Q: What does r2SCAN+rVV10 give for Rb2TeSe4 (space group No. 12)?
A: The hydrogenic donor binding energy is 84.9 meV, the hydrogenic donor radius is 6.0 Å and the static permittivity εs in the screened Coulomb potential of a point charge is 13.4.